monoclinic HfO2 in P21/c, S on O's site next to a vacancy of O, charge +1, spin 1/2, on the O site with 3 Hf at a mean 2.08 Å and the O site with 3 Hf at a mean 2.08 Å, about C1 symmetry, nucleus: Hf with 7 O at 2.04 to 2.24 Å, 3.89 Å from the atom with the most spin
functional: DD-PBE0 on HSE06 geometries
remark: hardly checked against measurements for such a metal; the orbital term is left out, and may be large; the isotropic part lacks core polarization
isotropic hyperfine coupling constant of ¹⁷⁷Hf: 13.4 MHz
¹⁷⁷Hf anisotropic hyperfine parameter b (A∥ = a + 2b): -0.35 MHz

ordered Hf<sub>0.5</sub>Zr<sub>0.5</sub>O<sub>2</sub> in Pc, No. 7, complex formed by Al replacing Hf and Al replacing Hf, polar orthorhombic phase, Hf and Zr in alternate (001) planes, charge -1, spin 1/2, about C1 symmetry, nucleus: Hf with 7 O at 2.05 to 2.31 Å, 3.61 Å from the atom with the most spin
functional: HSE06 hybrid DFT
remark: this charge is never the stable one; the isotropic part lacks core polarization
isotropic hyperfine coupling constant of ¹⁷⁷Hf: -6.96 MHz
¹⁷⁷Hf anisotropic hyperfine parameter b (A∥ = a + 2b): 0.49 MHz

wurtzite AlN, complex formed by Zr replacing Al and Hf replacing Al, charge 0, spin 1, about Cs symmetry, nucleus: Hf with 5 N at 2.05 to 2.88 Å, part of the defect, 2.84 Å from the atom with the most spin
functional: r2SCAN on HSE06 geometries
remark: hardly checked against measurements for such a metal; the ground state is unsure; the orbital term is left out, and may be large; the isotropic part lacks core polarization
isotropic hyperfine coupling constant of ¹⁷⁷Hf: 18.9 MHz
¹⁷⁷Hf anisotropic hyperfine parameter b (A∥ = a + 2b): -5.74 MHz

HfSiO<sub>4</sub> in I4<sub>1</sub>/amd, No. 141, complex formed by an O vacancy and B replacing Si, charge +2, spin 1/2, about Cs symmetry, nucleus: Hf with 8 O at 2.10 to 2.31 Å, 4.07 Å from the atom with the most spin
functional: r2SCAN on HSE06 geometries
remark: the isotropic part lacks core polarization
isotropic hyperfine coupling constant of ¹⁷⁷Hf: -7.87 MHz
¹⁷⁷Hf anisotropic hyperfine parameter b (A∥ = a + 2b): 1.15 MHz